First-principles data

formula & symmetry & case & functional & remark & ballistic conductance normalized to the clean-film value in the same crystallographic direction \\
\hline
TiSi2 & Fddd & free-standing 1.24 nm thick (111) film, with a the shortest axis and c the longest, 20 atomic layers, both faces Si-terminated and cut 0.28 Å above the next Si layer, with 4.4 N atoms/nm² adsorbed in an ordered layer on the top face, 300 K, current along [10-1] & RPBE on rescaled r2SCAN geometries & not checked against measurements; for the clean film: partly reconstructed from the ideal cut & 0.913 \\